DFT results

C2F3N (space group Cmc21), pressurized to 3 GPa / HSE06+D3 / unit-cell edge length a: 6.487 angstrom / unit cell dimension b: 5.506 angstrom / cell length c: 8.140 angstrom / ρ_calc: 2.171 g cm⁻³ / average nearest-neighbour interatomic distance: 1.269 angstrom
K2NiCoH6 (space group P-3m1) / r2SCAN+rVV10 (remark: doubtful: it includes the strain energy of another functional's geometry) / ΔEf: -0.24 eV/atom